Calculated properties

At the DFT-r2SCAN level, hexagonal AsCCr$_2$ (space group P6$_3$/mmc, no. 194) shows a ⟨V$_{Bader}$⟩(Cr) of 9.0 Å3, a ⟨V$_{Bader}$⟩(C) of 10.9 Å3 and a ⟨V$_{Bader}$⟩(As) of 18.9 Å3.
According to DFT-r2SCAN, rhombohedral Cs$_3$Ir$_2$O$_6$ (space group R$\bar{3}$, no. 148) has a ⟨V$_{Bader}$⟩(Cs) of 34.5 Å3, a ⟨V$_{Bader}$⟩(Ir) of 12.8 Å3 and a ⟨V$_{Bader}$⟩(O) of 14.7 Å3.
According to DFT-r2SCAN, Ba2Cu2AsP (space group P-6m2) has a ⟨V$_{Bader}$⟩(Ba) of 26.3 Å3, a ⟨V$_{Bader}$⟩(Cu) of 17.9 Å3, a ⟨V$_{Bader}$⟩(As) of 29.1 Å3 and a ⟨V$_{Bader}$⟩(P) of 27.9 Å3.
According to DFT-r2SCAN, monoclinic C$_3$Ga$_3$Mo$_2$Sc$_4$ (space group C2/c, no. 15) has a ⟨V$_{Bader}$⟩(Sc) of 10.5 Å3, a ⟨V$_{Bader}$⟩(Mo) of 15.1 Å3, a ⟨V$_{Bader}$⟩(Ga) of 23.2 Å3 and a ⟨V$_{Bader}$⟩(C) of 13.5 Å3.
At the DFT-r2SCAN level, K3BiO3 (space group I-43m) shows a ⟨V$_{Bader}$⟩(K) of 20.4 Å3, a ⟨V$_{Bader}$⟩(Bi) of 32.6 Å3 and a ⟨V$_{Bader}$⟩(O) of 18.9 Å3.
According to r²SCAN+U+rVV10, Na2CuHgCl6 (space group P1) has a ⟨V$_{Bader}$⟩(Na) of 9.3 Å3, a ⟨V$_{Bader}$⟩(Cu) of 11.4 Å3, a ⟨V$_{Bader}$⟩(Hg) of 21.2 Å3 and a ⟨V$_{Bader}$⟩(Cl) of 30.7 Å3.
According to DFT-r2SCAN, tetragonal FePtRhTi (space group I$\bar{4}$m2, no. 119) has a ⟨V$_{Bader}$⟩(Ti) of 9.0 Å3, a ⟨V$_{Bader}$⟩(Fe) of 11.2 Å3, a ⟨V$_{Bader}$⟩(Rh) of 16.9 Å3 and a ⟨V$_{Bader}$⟩(Pt) of 19.6 Å3.
At the DFT-r2SCAN level, orthorhombic C$_3$La$_3$Mn (space group Cmcm, no. 63) shows a ⟨V$_{Bader}$⟩(La) of 21.9 Å3, a ⟨V$_{Bader}$⟩(Mn) of 14.0 Å3 and a ⟨V$_{Bader}$⟩(C) of 17.1 Å3.
According to r²SCAN+rVV10, triclinic C$_{26}$H$_{24}$Cl$_2$N$_8$NiO$_{10}$S$_2$ (space group P$\bar{1}$, no. 2) has a ⟨V$_{Bader}$⟩(Cl) of 5.4 Å3.
According to DFT-r2SCAN, Ag2PdO2 (space group Immm) has a ⟨V$_{Bader}$⟩(Ag) of 16.7 Å3, a ⟨V$_{Bader}$⟩(Pd) of 14.2 Å3 and a ⟨V$_{Bader}$⟩(O) of 10.3 Å3.
At the r²SCAN+rVV10 level, triclinic Cl$_8$Ge$_2$KY (space group P$\bar{1}$, no. 2) shows a ⟨V$_{Bader}$⟩(K) of 21.3 Å3, a ⟨V$_{Bader}$⟩(Y) of 14.1 Å3, a ⟨V$_{Bader}$⟩(Ge) of 20.0 Å3 and a ⟨V$_{Bader}$⟩(Cl) of 32.6 Å3.
According to DFT-r2SCAN, rhombohedral Au$_3$Ir$_3$La$_8$Rh (space group R$\bar{3}$m, no. 166) has a ⟨V$_{Bader}$⟩(La) of 25.7 Å3, a ⟨V$_{Bader}$⟩(Rh) of 29.4 Å3, a ⟨V$_{Bader}$⟩(Ir) of 33.4 Å3 and a ⟨V$_{Bader}$⟩(Au) of 36.5 Å3.